First-principles data

1. gas-phase dissociative electron attachment e⁻ + AsEt3 → AsEt2 + C2H5⁻: B2GP-PLYP-D3(BJ)//ωB97X-D3(BJ) (remark: not checked against measurements) reaction threshold energy from thermochemistry at 0 K 2.93 eV
2. Br atom elimination from SnFBr upon gas-phase electron capture to leave the SnF⁻ anion: B2GP-PLYP-D3(BJ)//ωB97X-D3(BJ) (remark: not checked against measurements) reaction threshold energy from thermochemistry at 0 K 2.44 eV